compound & system & theory & remark & stable charge q between the valence and conduction band edges of a-InGaZn$_{4}$O$_{7}$ [e] \\
\hline
Al on Zn's site near the interface of amorphous HfO2 on amorphous InGaZn4O7 & 6.8 Å into the amorphous InGaZn4O7 from interface 1 & TASK & one site in one model; shallow levels aren't counted & 1 \\